Calculated properties

HSE06+D3(BJ) + transition-state theory with a kT/h prefactor run on an S vacancy near the interface of amorphous HfO2 on monolayer WS2, 1.5 Å into the monolayer WS2 from interface 1, total charge +1, reaction: H in the S vacancy → the vacancy + H on a nearby anion (remark: one path at one site in one model; not checked against measurements) finished: base-10 logarithm of the zero-point-corrected forward rate in s⁻¹ at 125 °C = -8.8, base-10 logarithm of the zero-point-corrected forward rate in s⁻¹ at 400 °C = 0.3, log10(k_reverse [s⁻¹]) at 125 °C, incl. ZPE = -22.6, log10(k_reverse [s⁻¹]) at 400 °C, incl. ZPE = -7.8
HISS + transition-state theory with a kT/h prefactor run on an O vacancy near the interface of orthorhombic Hf0.5Zr0.5O2(100) on amorphous SiO2, 0.3 Å into the orthorhombic Hf0.5Zr0.5O2 from interface 2, total charge +1, reaction: H in the O vacancy → the vacancy + H on a nearby anion (remark: one path at one site in one model; not checked against measurements) finished: base-10 logarithm of the zero-point-corrected forward rate in s⁻¹ at 125 °C = -16.4, base-10 logarithm of the zero-point-corrected forward rate in s⁻¹ at 400 °C = -4.2, log10(k_reverse [s⁻¹]) at 125 °C, incl. ZPE = -1.0, log10(k_reverse [s⁻¹]) at 400 °C, incl. ZPE = 4.9
r²SCAN + transition-state theory with a kT/h prefactor run on SiO2 on Si0.75Ge0.25(001) strained to Si, Si dangling bond (backed by two Si and one Ge, a centre of the Pb family) near the interface, 0.9 Å into the Si0.75Ge0.25 from interface 1, total charge -1, reaction: Si-H → H in one of that atom's back bonds (remark: one path at one site in one model; a carrier stays in the bands, so the reacting atoms have another charge; the same calculation in HSE06 missed its lab check) finished: base-10 logarithm of the zero-point-corrected forward rate in s⁻¹ at 125 °C = -8.9, base-10 logarithm of the zero-point-corrected forward rate in s⁻¹ at 400 °C = 0.3
r²SCAN + transition-state theory with a kT/h prefactor run on an O vacancy near the interface of nitrided SiO2 on Si(001), 1.1 Å into the Si from interface 1, total charge 0, reaction: Si-Si + H2 → Si-H + H-Si (remark: one path at one site in one model; not checked against measurements) finished: base-10 logarithm of the zero-point-corrected forward rate in s⁻¹ at 125 °C = -8.8, base-10 logarithm of the zero-point-corrected forward rate in s⁻¹ at 400 °C = 0.3, log10(k_reverse [s⁻¹]) at 125 °C, incl. ZPE = -5.9, log10(k_reverse [s⁻¹]) at 400 °C, incl. ZPE = 2.0